First-principles data

Crystal, Symmetry, Theory, Remark, Elastic tensor component C11 [GPa], Elastic tensor component C12 [GPa], Elastic tensor component C13 [GPa], Elastic tensor component C33 [GPa], Elastic tensor component C44 [GPa]
InBN2, R3m, PET-MAD-S 1.6 (machine-learned potential), doubtful: the cell is unstable against strain in DFT, -85.19, 456.4, 122.3, 555.3, 49.54
In₄P₂AsSb, No. 160, PBEsol, doubtful: the cell is unstable against strain in DFT, 67.08, 66.39, 32.23, 103.8, 22.77